Calculated properties

ferroelectric NbLiO<sub>3</sub> (R3c), F substitutional on O, with the pure elements as reservoirs / r2SCAN with HSE06 band edges (remark: not checked against measurements) / defect formation energy E^f for a mid-gap Fermi level -1.83 eV / lowest-formation-energy charge state at midgap 1 e
GeSi3 (P-4m2), Fe on Ge's site, an ordered alloy, with the pure elements as reservoirs / r2SCAN with HSE06 band edges (remark: not checked against measurements) / defect formation energy E^f for a mid-gap Fermi level 2.44 eV / lowest-formation-energy charge state at midgap 0.00 e
GaSb-I, Ru substitutional on Ga, with the pure elements as reservoirs / r2SCAN+rVV10 with HSE06 band edges (remark: an unsure finite-size correction; not checked against measurements) / defect formation energy E^f for a mid-gap Fermi level 2.05 eV / lowest-formation-energy charge state at midgap 0.00 e
zinc-blende AlP (F-43m), S substitutional on P, with the pure elements as reservoirs / rev-vdW-DF2 with HSE06 band edges (remark: not checked against measurements) / defect formation energy E^f for a mid-gap Fermi level -0.76 eV / lowest-formation-energy charge state at midgap 1 e
γ-InSe (R3m), Si on Se's site, on the 3a site with 3 In neighbours at a mean 2.65 Å, with the pure elements as reservoirs / DFT-HSE06 (remark: not checked against measurements) / defect formation energy E^f for a mid-gap Fermi level 3.43 eV / lowest-formation-energy charge state at midgap -1 e / E<sub>f</sub>(q = 0, E<sub>F</sub> = E<sub>VBM</sub>) 3.43 eV / E<sub>f</sub>(q = -1, E<sub>F</sub> = E<sub>VBM</sub>) 4.01 eV
trigonal Te (P3121), interstitial Cr, with the pure elements as reservoirs / r2SCAN+rVV10 with HSE06 band edges (remark: an unsure finite-size correction; a lower state may be missing; not checked against measurements) / defect formation energy E^f for a mid-gap Fermi level 0.61 eV / lowest-formation-energy charge state at midgap 1 e
alpha-Al<sub>2</sub>O<sub>3</sub> (R-3c), Ag substitutional on Al, with the pure elements as reservoirs / rev-vdW-DF2 with HSE06 band edges (remark: not checked against measurements) / defect formation energy E^f for a mid-gap Fermi level 9.10 eV / lowest-formation-energy charge state at midgap -2 e
cubic SrTiO3 (Pm-3m), interstitial Cr, with the pure elements as reservoirs / rev-vdW-DF2 with HSE06 band edges (remark: a lower state may be missing; not checked against measurements) / defect formation energy E^f for a mid-gap Fermi level 0.81 eV / lowest-formation-energy charge state at midgap 4 e
m-HfO<sub>2</sub>, Ni substitutional on Hf, in the growth that favours it most, with chemical potentials relative to the elements of -1.31 eV for Ni and -9.21 eV for Hf / r2SCAN with HSE06 band edges (remark: not checked against measurements) / defect formation energy E^f for a mid-gap Fermi level 0.50 eV
alpha-As<sub>2</sub>Se<sub>3</sub>, Mg interstitial, with the pure elements as reservoirs / rev-vdW-DF2 with HSE06 band edges (remark: a lower state may be missing; not checked against measurements) / defect formation energy E^f for a mid-gap Fermi level -1.38 eV / lowest-formation-energy charge state at midgap 2 e
GaInZnO<sub>4</sub> (R3m), vanadium substitutional on Zn, with the pure elements as reservoirs / rev-vdW-DF2 with HSE06 band edges (remark: an unsure finite-size correction; not checked against measurements) / defect formation energy E^f for a mid-gap Fermi level -4.50 eV / lowest-formation-energy charge state at midgap 3 e
tungstenite (WS<sub>2</sub>) (P6<sub>3</sub>/mmc), F substitutional on S, with the pure elements as reservoirs / r2SCAN+rVV10 with HSE06 band edges (remark: not checked against measurements) / defect formation energy E^f for a mid-gap Fermi level -0.16 eV / lowest-formation-energy charge state at midgap 0.00 e